Simulation summary

formula & symmetry & system & experiment & method & remark & specific surface energy [J m⁻²] \\
\hline
CuPt-ordered GaAlAs$_{2}$ & - & (11$\bar{2}$0) face, 8.0 Å thin film & - & revPBE+D3(BJ) & doubtful: it includes the strain energy of another functional's geometry & 1.00 \\
CdZn$_{2}$S$_{2}$Se & #44 & (100) face, 8.0 Å thin film & - & SevenNet-0 (machine-learned potential) & - & 0.34 \\
thenardite (Na$_{2}$SO$_{4}$) & #70 & (010) face, 4.9 Å thin film & - & PET-MAD-S 1.6 (machine-learned potential) & - & 0.35 \\
PbGe$_{3}$ & #156 & (11$\bar{2}$0) face, 6.3 Å thin film & - & DFT-PBE & doubtful: it includes the strain energy of another functional's geometry & 0.52 \\
bcc In & - & (111) face, 9.9 Å thin film & In (I4/mmm): mean surface energy = 0.63 J/m² (generally measured just below melting point) & DFT-PBE & doubtful & 0.29 \\
HfP & #225 & (001) face, 10.5 Å thin film & - & DFT-PBEsol & doubtful: it includes the strain energy of another functional's geometry & 0.99 \\
Ni$_{2}$In$_{3}$ & #164 & (0001) face, 10.5 Å thin film & - & MACE-MPA-0 (machine-learned potential) & - & 0.90 \\
TiVSi4 & Amm2 & (010) surface, 5.2 Å film & - & DFT-PBE & doubtful: it includes the strain energy of another functional's geometry & 1.90 \\
Ca$_{2}$Sb & #139 & (100) face, 7.1 Å thin film & - & DFT-PBE & doubtful: it includes the strain energy of another functional's geometry & 0.74 \\
Al$_{2}$NP & #156 & (11$\bar{2}$0) face, 6.9 Å thin film & - & DFT-r2SCAN & doubtful: it includes the strain energy of another functional's geometry & 0.46 \\
HfZrCrN$_{3}$ & #107 & (110) face, 6.7 Å thin film & - & DFT-PBE & - & 1.22 \\
delta′-NbN & P63/mmc & (10-10) surface, 10.2 Å film & - & DFT (LDA) & - & 2.79 \\
GaAlAsSb & #160 & (11$\bar{2}$0) face, 4.2 Å thin film & - & DFT-PBE & - & 0.40 \\
purple plague (AuAl2) & Fm-3m & (111) surface, 13.9 Å film & - & WC & doubtful: it includes the strain energy of another functional's geometry & 1.18 \\
Ta$_{2}$NbN$_{3}$ & #189 & (10$\bar{1}$0) face, 13.5 Å thin film & - & SevenNet-0 (machine-learned potential) & - & 1.94 \\
pyrite-type OsS$_{2}$ & - & (001) face, 8.4 Å thin film & - & DFT-r2SCAN & - & 1.49 \\